DFT results

According to HSE, LaMo2Ga2C (P4/mmm) (in the unit cell of LaMo2Si2C) has a D(E) averaged from about 0.2 eV below to about 0.2 eV above EF of 0.342 states/eV per atom.
At the SCAN level, PdCu4Bi (F-43m) shows a heat of formation of 0.07 eV/atom.
At the BEEF-vdW level, Cs4BeAs2 (R-3m) (in the unit cell of Cs4BeP2) (remark: without LO-TO splitting) shows a top zone-centre optical mode of 767 cm^-1.
According to r2SCANh, Sc2InGa3N6 (P-3m1) (in the unit cell of Sc2InAl3N6) has a theoretical bandgap of 2.64 eV.
At the GGA-PBEsol level, NbPt4 (I4/m) shows a D(E) averaged from about 0.2 eV below to about 0.2 eV above EF of 1.025 states/eV per atom, a G_Hill of 105.5 GPa, a modulus of elasticity (Hill average) of 281.1 GPa, a single-crystal elastic constant C11 of 401.4 GPa, a single-crystal elastic constant C12 of 205.7 GPa and a single-crystal elastic constant C13 of 228.7 GPa.
According to r2SCAN+D3(BJ), LaPt4Zn (F-43m) has a heat of formation of -0.81 eV/atom.
At the PBEsol+DMFT level, Cu2NiSiSe4 (Fmm2) shows a largest long-lived d-shell local moment in the paramagnetic state of 0.548 μ_B, a maximum short-time (τ = 0) d-shell moment of 1.041 μ_B and a QP mass enhancement of 1.705.
According to GGA-PBEsol, FePd2Cu (P4/mmm) (-0.75% strain applied along the [001] axis) has a total magnetic moment per atom of 0.87 μB/atom.
According to EAM (force field), Mg5Pd (P4/mmm) (remark: doubtful: it relaxed to a cell whose proportions differ from the given one's by over 8%) has a G_Hill of 19.42 GPa, a modulus of elasticity (Hill average) of 50.86 GPa, a single-crystal elastic constant C11 of 84.26 GPa, a single-crystal elastic constant C12 of 14.79 GPa, a single-crystal elastic constant C13 of 35.96 GPa and a single-crystal elastic constant C33 of 58.83 GPa.
At the PET-MAD-S 1.6+D3(BJ) (machine-learned potential) level, ZnGa2SnO6 (P-3m1) (remark: without LO-TO splitting) shows a top zone-centre optical mode of 760 cm^-1.
At the GGA-PBEsol level, InGa4P4Sb (R3m) ([11-20]–[1-100] shear strain: +6.75%) shows an elastic strain energy of 13.44 meV atom⁻¹ and a σ_shear of 2.882 GPa.
According to GGA-PBEsol, La3NOS2 (C2/m) (remark: without LO-TO splitting) has a top zone-centre optical mode of 530 cm^-1.
At the MS2 level, Ru7Rh (Fm-3m) shows a D(E) averaged from about 0.2 eV below to about 0.2 eV above EF of 0.953 states/eV per atom.
At the HSE level, PdNi3Si2 (P4mm) shows a volume per atom of 11.8 Å^3/atom.
At the HSE level, Li3PSe4 (Pmn21) (under 6 GPa) shows a theoretical minimum vertical band gap of 2.973 eV.
At the r²SCAN level, ScNbO4 (C2/m) (+2.4% (001) biaxial strain, out-of-plane dimension fixed) shows a lowest zone-center optical phonon frequency (negative if imaginary) of -32.37 cm^-1.
According to r²SCAN, Hg2Cd2SeTe3 (Fmm2) (remark: without LO-TO splitting) has a top zone-centre optical mode of 173 cm^-1.
According to r²SCAN, Ca3AlN3 (P4/mmm) ([001] axis strained by +2%, remaining dimensions unchanged) has a D(E) averaged from about 0.2 eV below to about 0.2 eV above EF of 0.237 states/eV per atom, an elastic strain energy of 2.971 meV atom⁻¹ and a uniaxial stress (tension positive) of 2.871 GPa.
At the HSE level, Ca2SF2 (P-3m1) ([0001]–[1-100] shear strain: +4.5%) shows a theoretical minimum vertical band gap of 4.735 eV, an elastic strain energy of 5.351 meV atom⁻¹ and a σ_shear of 2.166 GPa.
At the r²SCAN level, NbVW (I4mm) (in the unit cell of VCrW) shows a D(E) averaged from about 0.2 eV below to about 0.2 eV above EF of 0.783 states/eV per atom and a mean Fermi speed of 5.814 10⁵ m/s.
According to GGA-PBEsol, CaMg3Bi2N6 (P1) has a heat of formation of -0.17 eV/atom.
According to PBEsol+D3, AgHg2GaTe4 (I-42m) (ε_biax = -2.4% in the (001) plane) has an elastic strain energy of 5.135 meV atom⁻¹ and an average in-plane stress (σxx + σyy)/2 (tensile > 0) of -1.091 GPa.
According to r²SCAN, triclinic CaGe2O5 (ε_biax = +1% in the (100) plane) has a lowest zone-center optical phonon frequency (negative if imaginary) of 100.2 cm^-1.
According to GGA-PBEsol, Ga2CrN3 (C2/m) has a K0 of 246 GPa.